Calculated properties

formula; symmetry; method; result
Tb3FeAlS7; P63; r²SCAN; net moment without 4f moments 0.00 μB per formula unit
Er2CrS4; No. 29; r²SCAN; net moment without 4f moments 0.00 μB per formula unit
Er5Co2Te2; No. 63; r²SCAN; "net moment without 4f moments 0.07 μB per formula unit; magnetisation without 4f moments 0.004 T; spin polarisation at Fermi level percent without 4f moments 6"
Pr6Fe13Ge; No. 140; r²SCAN; net moment without 4f moments 0.00 μB per formula unit
NdMn4Al8; I4/mmm; r²SCAN; net moment without 4f moments 0.00 μB per formula unit
K3Dy3US8; No. 166; r2SCAN+rVV10; net moment without 4f moments 0.00 μB per formula unit
samarium chromite; No. 62; r2SCAN+U; net moment without 4f moments 0.00 μB per formula unit
HoCo3B2; P6/mmm; r²SCAN; net moment without 4f moments 0.00 μB per formula unit
Er6Co30P19; P-6; r²SCAN; "net moment without 4f moments 8.81 μB per formula unit; magnetisation without 4f moments 0.16 T; spin polarisation at Fermi level percent without 4f moments 24"
DyFeTeO6; P-31c; r2SCAN+U; net moment without 4f moments 0.00 μB per formula unit
Tm6PuO12; R-3; r²SCAN; "net moment without 4f moments 2 μB per formula unit; magnetisation without 4f moments 0.093 T"
Tl3Tm3PaS8; No. 166; r2SCAN+rVV10; net moment without 4f moments 0.00 μB per formula unit